Calculated properties

Crystal  Space group  System  Method  Heat of solution of silicon on the nitrogen sublattice [eV]  ΔH_sol(Si on N site) at saturation [eV]  Relaxation volume of Si on the N site [Å^3]
N3 Sn2 Ti5  R-3m, #166  dilute Si solute  r2SCAN  1.27  2.48  14.7
Ga1 Hf4 N2  Cmcm, #63  dilute Si solute  r2SCAN  0.76  2.21  16.6